Q: What does B3LYP-D4/C-PCM with no outer waters give for aqueous [VO2(H3PO4)(H2O)3]⁺ (distorted octahedral, singlet, ligand bound by 1 phosphoryl O, protonated at phosphoryl O ×3; ligand, in any protonation state: phosphate)?
A: The highest harmonic wavenumber is 3821 cm-1.

Task: estimate the B3LYP-D4/C-PCM with no outer waters result for [Ru(C₂H₃O₂)(H₂O)₅]+ in water (octahedral, singlet, ligand bound by 1 carboxyl O; ligand, in any protonation state: acetate).
Answer: highest harmonic wavenumber 3808 cm-1